Simulation summary

* amorphous Ga-Zn oxide (Ga:Zn = 1:5), O atom (bonded to 2 Ga and 1 Zn; 2.99 Å from the defect) at an O vacancy (charge +2; the missing O was bonded to 2 Ga and 1 Zn; nearest metals Zn at 2.3 Å, Ga at 2.9 Å, Ga at 2.9 Å, Zn at 3.0 Å and Zn at 3.2 Å): LAK on r²SCAN geometries (remark: such values missed their lab check; a learned potential made the glass; includes a lasting rearrangement of the glass) quadrupole coupling C_Q of ¹⁷O 4.61 MHz
* non-crystalline In–Ga–Zn oxide with [In]:[Ga]:[Zn] = 4:1:1, O atom (bonded to 3 In and 1 Zn at 2.04 to 2.38 Å), no defects, quench #6: r²SCAN with semicore states (remark: such values missed their lab check; a learned potential made the glass) quadrupole coupling C_Q of ¹⁷O -1.55 MHz
* Ga-Zn-O in the amorphous phase (Ga:Zn at. ratio 1:1), O atom (of a hydroxyl; neighbours Zn at 1.91 Å (which has 4 O), Zn at 1.99 Å (4 O), Ga at 2.35 Å (5 O); H at 0.993 Å; 0.99 Å from the defect) at interstitial H (charge +1; as a hydroxyl; nearest metals Zn at 2.2 Å, Zn at 2.5 Å, Ga at 2.7 Å, Zn at 2.7 Å and Ga at 2.8 Å): r²SCAN (remark: such values missed their lab check; a learned potential made the glass; includes a lasting rearrangement of the glass; the sign means little, as η is near 1) quadrupole coupling C_Q of ¹⁷O -4.31 MHz, field-gradient asymmetry η 0.89
* Ga-Zn-O in the amorphous phase (Ga:Zn at. ratio 2:1), O atom (bonded to 3 Ga; 3.52 Å from the defect) at an O vacancy (charge +2; the missing O was bonded to 2 Ga and 1 Zn; nearest metals Ga at 1.9 Å, Ga at 2.1 Å, Zn at 2.5 Å, Ga at 3.4 Å and Ga at 3.5 Å): HSE06 on r²SCAN geometries (remark: such values missed their lab check; a learned potential made the glass) quadrupole coupling C_Q of ¹⁷O 5.43 MHz